Calculations on G-phase Ti6Co16Si7 with DFT-r2SCAN yield a calculated energy band gap of 0.00 eV.